Simulation summary

RPBE//r²SCAN+rVV10 gives the reaction Al* + F* + C2H6(g) → Al(C2H5)* + HF(g) at a top Al atom (originally bonded to 3 O and 3 F) on fluorinated α-Al2O3(0001) with 15.3×10¹⁴ F/cm² (surface area of 1.37 nm² per cell) (remark: not checked against measurements) a reaction energy of ligand uptake of 3.45 eV. rev-vdW-DF2 predicts that solid Zn(C7H9N)2(C5H9OS)2 (C7H9N has SMILES Cc1cncc(C)c1, C5H9OS has SMILES CC(C)(C)C(=O)[S-]) (molecular solid, space group P-1, 2 f.u. per primitive cell, ordered approximation to the disordered crystal) has a ⟨Zn–S⟩ of 2.305 Å, a ⟨Zn–N⟩ of 2.073 Å, an intermolecular d_min(O···H) of 2.28 Å, an intermolecular d_min(C···H) of 2.65 Å and an intermolecular d_min(S···H) of 2.80 Å. HSE06 on r²SCAN geometries gives an In atom (bonded to 5 O; to 6 O without the defect; 2.49 Å from the defect) at an O vacancy (charge 0; the missing O was bonded to 3 In and 1 Zn; nearest metals In at 1.7 Å, Zn at 2.0 Å, In at 2.5 Å, In at 2.9 Å and In at 2.9 Å) in amorphous InGaZnO4 with a low mass density of 5.53 g cm⁻³ (remark: such values missed their lab check, which had only other elements; a learned potential made the glass) an indium-115 quadrupolar coupling C_Q of 233 MHz. HSE06 on r²SCAN geometries predicts that a Zn atom (bonded to 5 O; 3.84 Å from the defect) at interstitial H (charge -1; as H on metal; nearest metals Zn at 1.7 Å, Zn at 1.7 Å, Zn at 2.5 Å, Zn at 2.7 Å and Zn at 2.8 Å) in amorphous InZnO_x (In/Zn = 1/3) (remark: such values missed their lab check; a learned potential made the glass; usually not the lowest form at this charge) has a C_Q(⁶⁷Zn) of 18.4 MHz. LAK on r²SCAN geometries predicts that an O atom (bonded to 3 In and 1 Ga at 1.89 to 2.23 Å) in amorphous 4:1:1 indium-gallium-zinc oxide (pristine, quenched model 3) (remark: such values missed their lab check; a learned potential made the glass) has a ¹⁷O quadrupole coupling constant (C_Q) of -1.89 MHz. GGA-PBEsol gives the band of the Si-H stretch of SiH bonded to three Si (2 modes per cell) at the reacting site before the step H* + H* → H2(g) (at the two atoms of one dimer (Si-H and Si-H)) on 2×1 Si(001) surface (clean except at the reaction site) (in-plane cell area of 2.4 nm²) (remark: not checked against measurements) an infrared intensity I⊥ (per cell, field perpendicular to the surface plane) of 20 km/mol. r²SCAN+rVV10 predicts that N in an interstitial position in zinc blende InP (space group F-43m) has a distance between N and its nearest neighbor P in the 0 charge state of 1.62 Å. r²SCAN predicts that defect complex of an oxygen vacancy and an added sulfur atom near the a-SiO2/a-InGaZnO4 heterointerface (model 2) (0.5 Å from interface 1 on the amorphous InGaZnO4 side) (remark: one site in one model; a metastable level in HSE06; the glass itself may hold the carrier; includes a wider rearrangement of the stack; the same calculation in HSE06 missed its lab check) has a +2/+1 trap level above the valence band edge of amorphous InGaZnO4 of 0.95 eV and a +1/0 trap level above the valence band edge of amorphous InGaZnO4 of 0.01 eV. PBEsol ΔSCF on r²SCAN geometries predicts that a Ge-site vacancy in zinc blende SiGe (an ordered alloy, charge 0, atom: Ge with 4 Si at 2.41 to 2.56 Å, 3.6 Å from the defect) (remark: such values missed their lab check; metastable, as the same atoms form a lower defect; one k-point can split like atoms by about 0.3 eV) has a ΔEB(Ge 2p) relative to the perfect crystal of -0.06 eV. transition-state theory on r²SCAN+rVV10 predicts that the reaction O-H* + Ru(EtCp)2 → O-Ru(EtCp)* + EtCpH (Ru(EtCp)2 = bis(ethylcyclopentadienyl)ruthenium) at a full inhibitor layer of 1,2,4-triazole (bound by triazole + OH* → C2H2N3* + H2O; 3.4 per nm²), less one molecule per cell, on amorphous SiO2 with 4.1 OH per nm² (1.45 nm² cell, gas at 10 Pa) (remark: not checked against measurements; one patch of a glass that a learned potential made; the slab has a lower form; with estimated vibrations) has a log10 of the site-normalized net reaction rate in s⁻¹ at 150 °C, with competing channels neglected of -19.6, a log10 of the site-normalized net reaction rate in s⁻¹ at 250 °C, with competing channels neglected of -16.5 and a log10 of the site-normalized net reaction rate in s⁻¹ at 350 °C, with competing channels neglected of -14.4. optB88-vdW//rev-vdW-DF2 gives the reaction MoF6* + Si* → MoF5* + SiF* on Si-terminated hexagonal MoSi2(10-11) (remark: the same calculation in rev-vdW-DF2 missed its lab check; the surface itself rearranges; a lower path, on which other bonds change too, may exist; only an estimate, as no saddle converged; further bonds break past the saddle) a transition-state energy relative to the separately adsorbed reactants of 1.15 eV. ωB97M-V/C-PCM//B3LYP-D4 predicts that the aqueous cleavage of the B-F bond of [B(OH)3-F]⁻ by water (3 further explicit waters, in pure water, dissociative path) (remark: this method missed its lab check) has a maximum Gibbs energy rise from the reactants or any minimum to a later transition state at 25 °C of 37.0 kJ/mol and a base-10 logarithm of the per-bond Eyring rate (s⁻¹) in neat water at 25 °C of 6.3. B2GP-PLYP-D3(BJ)//ωB97X-D3(BJ) gives gaseous AlF3 (name: aluminium trifluoride) (remark: not checked against measurements) an EA (vertical) of 0.16 eV, an EA_ad of 0.92 eV and an E(neutral) − E(anion) at the anion's equilibrium geometry of 2.12 eV. PBE0-D3(BJ) predicts that the gas-phase reaction [Pb(OEt)2]2 → 2 Pb(OEt)2 (remark: not checked against measurements) has a dissociation enthalpy at 298 K of 169.2 kJ/mol and a molar reaction entropy Δ_rS_m at 298 K and 1 bar of 200 J/(mol K). rev-vdW-DF2 predicts that the reaction CHCHCHC* + O* → CCHCHC* + OH* on the Ni(111) surface (remark: not checked against measurements) has a ΔE_rxn (species adsorbed separately) of 0.15 eV. ωB97M-V//ωB97X-D3(BJ) gives the gas-phase dissociation SnF4(NMe3) → SnF3(NMe3) + F (remark: not checked against measurements) a bond dissociation energy at 0 K of 4.79 eV. r²SCAN gives a freestanding (100) thin film (t = 1.07 nm) of Cu (space group Fm-3m) (6 layers of atoms, upper face decorated with ordered hydrogen adatoms at an areal density of 7.8 nm⁻²) a relaxed d_1,2 (top layer = 1) of 1.813 Å, a relaxed d_2,3 (top layer = 1) of 1.789 Å and a relaxed d_3,4 (top layer = 1) of 1.794 Å. PBEsol ΔSCF on r²SCAN+rVV10 geometries predicts that a surface Ir atom (bonded to 9 Ir, and to Zr of the adsorbate; level with the adsorbate-free surface's top heavy atom) beside intact adsorbed ZrCl4 on bare Ir(111) (coverage 0.98 per nm²) (remark: its lab check passed, but had no case like this) has an Ir 4f7/2 core-level binding energy (CLBE, Fermi-level reference, aligned to one measured peak) of 60.42 eV and a binding energy offset of the iridium 4f7/2 photoemission peak from the substrate's own peak of -0.38 eV. RPBE ΔSCF on r²SCAN+rVV10 geometries predicts that a surface Ru atom (bonded to 9 Ru, and to Cl of the adsorbate; level with the adsorbate-free surface's top heavy atom; one of 3 alike) beside reacted AlMeCl2 (split into CH3AlCl (on Ru) and Cl (on Ru)) on adsorbate-free Ru(0001) (at a coverage of 0.99/nm²) (remark: its lab check passed, but had no case like this; other products may be lower) has a Ru 3d5/2 core-level binding energy (CLBE, Fermi-level reference, aligned to one measured peak) of 279.75 eV and a binding energy offset of the ruthenium 3d5/2 photoemission peak from the substrate's own peak of -0.25 eV. r²SCAN+rVV10 predicts that the reaction Hf(NMe2)4 → C8H23HfN4* + H* (by C-H scission; Hf(NMe2)4 = tetrakis(dimethylamido)hafnium) at a full inhibitor layer of trimethoxy(propyl)silane (bound by Si(nPr)(OMe)3 → SiC6H15O3* + ½ H2; 1.8 per nm²) on clean platinum (111) surface (A = 1.67 nm² per cell) (remark: not checked against measurements) has a transition-state energy referenced to the reactants at infinite separation of -0.26 eV, an activation barrier from the adsorbed state of 0.70 eV, a transition-state destabilization by the inhibitor (positive if raised), inhibited minus uninhibited surface at their respective best sites of 3.26 eV and an energy change of reaction from isolated reactants to adsorbed products of -1.25 eV. rev-vdW-DF2 gives the reaction SiHF* → SiF* + H* on Mo(321) a Si-H bond length in the transition state (breaking bond) of 1.95 Å, an imaginary frequency of the transition state (magnitude, rigid slab) of 375 cm⁻¹, a net atomic Bader charges summed over the adsorbate in the transition state of -0.59 e and a change in forward activation energy on including zero-point energy of -0.05 eV. PBEsol on r²SCAN geometries gives cobalt impurity atoms dissolved in TiN (space group Fm-3m) (rich limits from the elemental reference phases or the onset of spontaneous vacancy formation, neglecting secondary compound phases) (remark: not checked against measurements) a Ti-rich equilibrium activation enthalpy of interstitial diffusion, with its most stable site as the zero of energy of 4.04 eV and a N-rich equilibrium activation enthalpy of interstitial diffusion, with its most stable site as the zero of energy of 6.25 eV. harmonic transition-state theory on rev-vdW-DF2 predicts that the reaction CHCHCHCHCHCO* + O* → CCHCHCHCHCO* + OH* on the Rh(111) surface (remark: this method missed its lab check on barriers) has a log10 of the forward rate constant in s⁻¹ at 200 °C, per site at unit coverages of 0.1, a log10 of the forward rate constant in s⁻¹ at 300 °C, per site at unit coverages of 2.4, a log10 of the forward rate constant in s⁻¹ at 400 °C, per site at unit coverages of 4.1 and a log10 of the reverse rate constant in s⁻¹ at 300 °C, per site at unit coverages of 2.6. HSE predicts that (Li, Ti)-codoped w-AlN with Li on 4.17% and Ti on 8.33% of cation sites (zero pressure, one Al42Ti4Li2N48 SQS) (remark: the same calculation in r2SCAN+rVV10 missed its lab check) has an electromechanical coupling factor kt² of 8.3 %.